First-principles data

MgPdPtGe₂ (I4̄m2) was studied in GGA-PBEsol, where its formation energy equals -0.41 eV atom⁻¹.

LuNiPb (P6₃mc) was studied in r2SCAN-L (remark: doubtful: it includes the strain energy of another functional's geometry), where its formation energy equals -0.35 eV atom⁻¹.

Within MACE-MPA-0 (machine-learned potential), MoPtCo (P21/m) is found to have a formation energy of -0.15 eV atom⁻¹.

ScPd₆Pb₂ (P6̄2m) was studied in GGA-PBEsol, where its formation energy equals -0.42 eV atom⁻¹.

NaLi₂InF₆ (R3) was studied in SevenNet-0 (machine-learned potential), where its formation energy equals -2.73 eV atom⁻¹.

SrCaB4C4 (P4/nbm) was studied in HSE, where its formation energy equals -0.35 eV atom⁻¹.

Co₄PtNi (P6̄m2) was studied in r²SCAN, where its formation energy equals -0.01 eV atom⁻¹.

Ba2PtCuSb2 (P-6m2) was studied in OFR2, where its formation energy equals -0.91 eV atom⁻¹.

Pd₂AuTe₆ (P3̄1c) was studied in r2SCAN+SOC (remark: doubtful: it includes the strain energy of another functional's geometry), where its formation energy equals -0.23 eV atom⁻¹.

Ge2PbSe2Te2 (C2/m) was studied in r2SCAN+rVV10 (remark: doubtful: it includes the strain energy of another functional's geometry), where its formation energy equals -0.05 eV atom⁻¹.

Within PET-OMat-S (machine-learned potential), Ag2HgSnS2Se2 (Amm2) is found to have a formation energy of -0.24 eV atom⁻¹.

V₃SnGe₅ (C2) was studied in SOGGA11 (remark: doubtful: it includes the strain energy of another functional's geometry), where its formation energy equals -0.20 eV atom⁻¹.

Within r2SCAN+rVV10, ScPd₂Ga₄ (R3̄m) is found to have a formation energy of -0.64 eV atom⁻¹.

ScHfRuIn (P4mm) was studied in HSE, where its formation energy equals -0.65 eV atom⁻¹.

Within PBEsol+D3, Cs₂PbF₂Br₄ (I4/mmm) is found to have a formation energy of -1.88 eV atom⁻¹.

Within BLYP, Ca₂Pd₂Zn (Immm) is found to have a formation energy of -0.87 eV atom⁻¹.

BaIr (R-3m) was studied in r²SCAN (remark: doubtful), where its formation energy equals -0.31 eV atom⁻¹.

MgYPd (Pnma) was studied in GGA-PBEsol, where its formation energy equals -0.67 eV atom⁻¹.

Within GGA-PBEsol, CdMnSe₂ (R3m) (remark: not the ground state) is found to have a formation energy of -0.38 eV atom⁻¹.

Fe₇Ni (Pmmm) was studied in PET-OMat-S (machine-learned potential), where its formation energy equals 0.01 eV atom⁻¹.

Within MACE-MPA-0+D3(BJ) (machine-learned potential), SnH₃BCl₅NSi (P2₁/m) is found to have a formation energy of -0.78 eV atom⁻¹.

MnPdS₂ (R3̄m) was studied in PET-OMat-S (machine-learned potential), where its formation energy equals -0.46 eV atom⁻¹.

Co₃Al (P4/mmm) was studied in GGA-PBEsol, where its formation energy equals -0.21 eV atom⁻¹.

Within PET-OMat-S (machine-learned potential), In₅Ga₂NSb₆ (R3m) is found to have a formation energy of 0.03 eV atom⁻¹.

Zn3S2Se (P-4m2) was studied in PET-OMat-S+D3(BJ) (machine-learned potential), where its formation energy equals -0.79 eV atom⁻¹.

Within HSE, Sn₃Te₂Se (R32) is found to have a formation energy of -0.15 eV atom⁻¹.

Pd₃InSn₂ (P6/mmm) was studied in LDA (remark: doubtful: it includes the strain energy of another functional's geometry), where its formation energy equals -0.51 eV atom⁻¹.

Co4RuAl3 (P4mm) was studied in AM05 (remark: doubtful: it includes the strain energy of another functional's geometry), where its formation energy equals -0.22 eV atom⁻¹.

TaV₃Cu₄ (Pmm2) was studied in PET-OMat-S (machine-learned potential), where its formation energy equals 0.10 eV atom⁻¹.

V₅Mn₄Cu (P4/mmm) was studied in MACE-MPA-0 (machine-learned potential), where its formation energy equals -0.20 eV atom⁻¹.

Within r²SCAN, Ir₄MgZnHf₂ (I4/mmm) is found to have a formation energy of -0.86 eV atom⁻¹.

Nb₂ZrSeTe₅ (P3m1) was studied in LDA (remark: doubtful: it includes the strain energy of another functional's geometry), where its formation energy equals -0.62 eV atom⁻¹.